First-principles data

compound  symmetry  method  result
Cd2HgZnS4  P3m1  rMS-RPBEl  computed band-gap energy 0.90 eV
Ti₂MoAu intermetallic  P4/mmm  TPSS  average volume per atom 16.1 Å³/atom